First-principles data

formula, symmetry, theory, E_form [eV atom⁻¹], lab value
tetragonal LuOCl (lutetium oxychloride), #129, r2SCAN+rVV10, -3.4, LuOCl (phase not stated): formation enthalpy = -3.28 eV/atom (298 K)
orthorhombic Na2SiAs2, #72, DFT-r2SCAN, -0.5, -
rhombohedral Be6Ti5N9, #166, DFT-r2SCAN, -1.5, -
K3NiF6, C2/m, r2SCAN+U, -2.6, -